Computed values

Crystal	Space group	Case	Functional	Remark	Result
hexagonal Ta₅N₆	No. 193	Reᵢ migration	RPBE on r2SCAN geometries	not checked against measurements; a lower path may be missing; may be a little too low, as the path may rely on the cell's periodic images	barrier to migration parallel to the (001) plane 3.40 eV; upper limit on the migration energy for diffusion in all three dimensions 4.69 eV; solution energy at the highest saddle point, relative to bulk Re 8.02 eV
cubic RuTi	No. 221	niobium diffusion by exchange with a vacancy, Ti-site substitutional–vacancy pair, vacancy also on the Ti site	RPBE on r2SCAN geometries	not checked against measurements; activation energies built on it missed their lab check	3D migration barrier 2.84 eV; peak energy of the highest impurity–vacancy exchange step, measured from the most strongly bound impurity–vacancy pair 2.84 eV
cubic NbC	No. 225	cadmium diffusion by exchange with a vacancy, C-site substitutional–vacancy pair, vacancy also on the C site	optB86b-vdW on r2SCAN geometries	not checked against measurements; activation energies built on it missed their lab check	3D migration barrier 2.98 eV; peak energy of the highest impurity–vacancy exchange step, measured from the most strongly bound impurity–vacancy pair 2.80 eV
trigonal W₂C	No. 162	Naᵢ migration	PBEsol on r2SCAN geometries	not checked against measurements	barrier to migration parallel to the (001) plane 1.45 eV; 3D migration barrier 2.99 eV; solution energy at the highest saddle point, relative to bulk Na 7.93 eV
cubic ScAl	No. 221	copper diffusion by exchange with a vacancy, Sc-site substitutional–vacancy pair, vacancy also on the Sc site	optB86b-vdW on r2SCAN geometries	not checked against measurements; the whole cell distorts, so it may depend on the cell's size; an upper bound; activation energies built on it missed their lab check	3D migration barrier 1.64 eV; peak energy of the highest impurity–vacancy exchange step, measured from the most strongly bound impurity–vacancy pair 1.03 eV
diffusion of the pair of substitutional Si and a vacancy on Al sites along the Σ3 (112)[1-10] symmetric tilt grain boundary in CsCl-type RhAl	-	-	r²SCAN	not checked against measurements	migration energy barrier in the [1-10] direction 1.94 eV; migration energy barrier in the [11-1] direction 2.43 eV; minimum migration barrier over directions, relative to the bulk value -0.42 eV; migration barrier in the easiest direction minus the bulk's, plus the segregation energy -0.40 eV
orthorhombic IrSi	No. 62	gold diffusion by exchange with a vacancy, replacing silicon, paired with a silicon vacancy, b the shortest and c the longest axis	optB86b-vdW on r2SCAN geometries	not checked against measurements; activation energies built on it missed their lab check	diffusion barrier along [010] 1.03 eV; upper limit on the migration energy for diffusion in all three dimensions 2.01 eV; peak energy of the highest impurity–vacancy exchange step, measured from the most strongly bound impurity–vacancy pair 0.29 eV
orthorhombic RhSi	No. 62	tantalum diffusion by exchange with a vacancy, replacing rhodium, paired with a rhodium vacancy, b the shortest and c the longest axis	r²SCAN	not checked against measurements; an upper bound; activation energies built on it missed their lab check	diffusion barrier along [010] 2.87 eV; upper bound on Em for in-plane migration in (001) 3.06 eV; upper limit on the migration energy for diffusion in all three dimensions 3.11 eV; peak energy of the highest impurity–vacancy exchange step, measured from the most strongly bound impurity–vacancy pair 2.14 eV
cubic W	No. 223	silver diffusion by exchange with a vacancy, W-site substitutional–vacancy pair, vacancy also on the W site	r²SCAN	not checked against measurements	3D migration barrier 3.20 eV; peak energy of the highest impurity–vacancy exchange step, measured from the most strongly bound impurity–vacancy pair 1.89 eV; binding energy of the solute–vacancy pair (positive values mean binding) 0.44 eV
diffusion of the pair of substitutional Ti and a vacancy on Ni sites in bulk MnP-type NiSi	-	-	GGA-PBEsol	not checked against measurements	Em 2.31 eV
hexagonal GeO₂	-	Moᵢ migration, path: the lowest for long-range travel along one line, charge +2	HSE	not checked against measurements	migration energy 1.09 eV
trigonal Ta₂N	No. 162	platinum diffusion by exchange with a vacancy, Ta-site substitutional–vacancy pair, vacancy also on the Ta site	optB86b-vdW on r2SCAN geometries	not checked against measurements; activation energies built on it missed their lab check	diffusion barrier along [001] 3.54 eV; upper limit on the migration energy for diffusion in all three dimensions 3.84 eV; peak energy of the highest impurity–vacancy exchange step, measured from the most strongly bound impurity–vacancy pair 1.82 eV